First-principles data

| Compound | System | Theory | Remark | Result |
|---|---|---|---|---|
| bare (110) face of tungsten | reaction [C6H6N]* + HfCp2Me2 → Me* + [C6H6N]Hf(C5H5)2Me* (HfCp2Me2 = bis(cyclopentadienyl)dimethylhafnium) at a full inhibitor layer of aniline (bound by aniline → C6H6N* + ½ H2; 2.7 per nm²), 1.48 nm² cell, gas at 10 Pa | transition-state theory on rev-vdW-DF2//r2SCAN+rVV10 | not checked against measurements; from a constrained structure, not a true saddle; its electronic state is in doubt; with estimated vibrations | log10 of the rate constant of the reaction from the adsorbed state in s⁻¹ (250 °C) 10.6; log10 of the forward rate per site in s⁻¹, ignoring the reverse reaction (250 °C) 2.8 |
| a-Al₂O₃ (7.2 OH/nm²) | reaction O-H* + SiHCl3 → O-SiCl3* + H2, 1.11 nm² cell, gas at 10 Pa | transition-state theory on rev-vdW-DF2//r2SCAN+rVV10 | this method missed its lab check on sticking probabilities; a higher saddle may lie on the way; includes a surface proton's move; one patch of a glass that a learned potential made; other bonds change too; the slab has a lower form | log10 of the rate constant of the reaction from the adsorbed state in s⁻¹ (250 °C) 6.9 |
| bare (111) face of copper | reaction [C4H2S]H* + RuO4 → [C4H2S]ORuO2(OH)* at a full inhibitor layer of thiophene (bound by thiophene → C4H3S* + ½ H2; 4.7 per nm²), 1.48 nm² cell, gas at 10 Pa | transition-state theory on optB88-vdW//r2SCAN+rVV10 | not checked against measurements; the adsorbed precursor is ionized, so this holds only at about one per cell; with estimated vibrations | log10 of the rate constant of the reaction from the adsorbed state in s⁻¹ (250 °C) 5.4 |
| a-HfO₂ (6.7 OH/nm²) | reaction O-[C3H9Si]* + InCp → O-In* + [C3H9Si]C5H5 (InCp = (cyclopentadienyl)indium) at a full inhibitor layer of (dimethylamino)trimethylsilane (bound by SiMe3(NMe2) + H* → SiC3H9* + C2H7N; 2.5 per nm²), less one molecule per cell,, 1.19 nm² cell, gas at 10 Pa | transition-state theory on HSE06-D3(BJ)//r2SCAN+rVV10 | not checked against measurements; one patch of a glass that a learned potential made; with estimated vibrations | log10 of the rate constant of the reaction from the adsorbed state in s⁻¹ (250 °C) -13.7 |
| bare TiN(100) | reaction Mo(cht)(CO)3 → C10H7MoO3* + H* (by C-H scission, on the surface's metal atoms; Mo(cht)(CO)3 = tricarbonyl(cycloheptatriene)molybdenum) at a full inhibitor layer of ethanol (bound by EtOH → C2H5O* + ½ H2; 6.7 per nm²), less one molecule per cell,, 1.78 nm² cell, gas at 10 Pa | transition-state theory on rev-vdW-DF2//r2SCAN+rVV10 | not checked against measurements; with estimated vibrations | log10 of the rate constant of the reaction from the adsorbed state in s⁻¹ (250 °C) -13.0 |
| bare (0001) face of ruthenium | reaction Cu(hfac)2 → Cu(hfac)* + hfac* (Cu(hfac)2 = bis(hexafluoroacetylacetonato)copper), 1.57 nm² cell, gas at 10 Pa | transition-state theory on optB88-vdW//r2SCAN+rVV10 | r2SCAN+rVV10 missed its lab check on sticking probabilities; a higher saddle may lie on the way; an unconfirmed saddle; crowded by its periodic images; the adsorbed molecule has a nearly broken bond; with estimated vibrations | log10 of the rate constant of the reaction from the adsorbed state in s⁻¹ (250 °C) 6.5 |
| amorphous Si₃N₄, surface groups: 4.3 NH₂/nm² + 4.3 NH/nm² | reaction [C6H5O]* + Hf(NMe2)4 → NMe2* + [C6H5O]Hf(NMe2)3 (Hf(NMe2)4 = tetrakis(dimethylamido)hafnium) at a full inhibitor layer of phenol (bound by phenol → C6H5O* + H*; 1.7 per nm²), less one molecule per cell,, 1.16 nm² cell, gas at 10 Pa | transition-state theory on ωB97M-V//r2SCAN+rVV10 | not checked against measurements; from a constrained structure, not a true saddle; its edge-sharing tetrahedra may be unusually reactive; one patch of a glass that a learned potential made; the slab has a lower form; with estimated vibrations | log10 of the rate constant of the reaction from the adsorbed state in s⁻¹ (250 °C) 1.3 |
| bare (110) face of molybdenum | reaction Ru(tmm)(CO)3 → Ru(tmm)(CO)2* + CO* (Ru(tmm)(CO)3 = tricarbonyl(trimethylenemethane)ruthenium) at a full inhibitor layer of butanal (bound by butanal → C4H7O* + ½ H2; 5.9 per nm²), less one molecule per cell,, 1.54 nm² cell, gas at 10 Pa | transition-state theory on r2SCAN+rVV10 | not checked against measurements; from a constrained structure, not a true saddle; the inhibitors move aside, over an unknown barrier; the top may be a constrained point on the way into the layer; the top may be too high; with estimated vibrations | log10 of the rate constant of the reaction from the adsorbed state in s⁻¹ (250 °C) -7.3 |
| a-SiO₂ (4.1 OH/nm²) | reaction Mo(MeCp)(CO)2(NO) → Mo(MeCp)(CO)(NO)* + CO (Mo(MeCp)(CO)2(NO) = dicarbonyl(methylcyclopentadienyl)(nitrosyl)molybdenum) at a full inhibitor layer of acetic acid (bound by AcOH + OH* → C2H3O2* + H2O; 3.4 per nm²), less one molecule per cell,, 1.45 nm² cell, gas at 10 Pa | transition-state theory on HSE06-D3(BJ)//r2SCAN+rVV10 | not checked against measurements; an unconfirmed saddle; one patch of a glass that a learned potential made; the slab has a lower form; with estimated vibrations | log10 of the rate constant of the reaction from the adsorbed state in s⁻¹ (250 °C) -5.5 |
| bare Pt(111) | reaction Hf(NMe2)4 → Hf(NMe2)3* + NMe2* (Hf(NMe2)4 = tetrakis(dimethylamido)hafnium) at a full inhibitor layer of butanal (bound by butanal → C4H7O* + ½ H2; 5.4 per nm²), less one molecule per cell,, 1.67 nm² cell, gas at 10 Pa | transition-state theory on optB88-vdW//r2SCAN+rVV10 | not checked against measurements; from a constrained structure, not a true saddle; the reference layer relaxed to a lower form; with estimated vibrations | log10 of the rate constant of the reaction from the adsorbed state in s⁻¹ (250 °C) -18.6 |
| a-Ta₂O₅ (4.7 OH nm⁻²) bearing Ru(chd)(CO)₂* from Ru(chd)(CO)₃ → Ru(chd)(CO)₂* + CO | reaction Ru(chd)(CO)2* + H2 → Ru(chd)(CO)(H2)* + CO, 1.27 nm² cell, gas at 10 Pa | transition-state theory on ωB97M-V//r2SCAN+rVV10 | not checked against measurements; one patch of a glass that a learned potential made; the ligand could probably leave far faster unaided; the precursor's own reaction is doubtful; the slab has a lower form; with estimated vibrations | log10 of the rate constant of the reaction from the adsorbed state in s⁻¹ (250 °C) -2.8 |